{"formula": "WPd6Pt", "sg": "Amm2", "xc": "DFT-r2SCAN", "hyperbolic bandwidth [eV]": 0.00, "mean imaginary part of the interband dielectric function from 800 to 2500 nm": 75}
{"formula": "Ga₂AuLi₃", "sg": "I4₁/amd, No. 141", "xc": "DFT-r2SCAN", "hyperbolic bandwidth [eV]": 0.00, "mean imaginary part of the interband dielectric function from 800 to 2500 nm": 29}
{"formula": "Zn₅Pd₂", "sg": "P4/mbm, No. 127", "xc": "DFT-r2SCAN", "hyperbolic bandwidth [eV]": 0.00, "mean imaginary part of the interband dielectric function from 800 to 2500 nm": 19}
{"formula": "(O2)Zn2F5", "sg": "Cmmm", "xc": "DFT-r2SCAN", "hyperbolic bandwidth [eV]": 0.61, "mean imaginary part of the interband dielectric function from 800 to 2500 nm": 2.8}